Simulation summary

Compound	Space group	System	Theory	Remark	Result
defect chalcopyrite CdGa₂Se₄	No. 82	-	LDA	-	orientationally averaged effective hole mass (harmonic average) 0.246 mₑ
ZrHf2SSe5	P3m1	+0.5% uniaxial strain along [0001]	rVV10	without LO-TO splitting	top zone-centre optical mode 287 cm^-1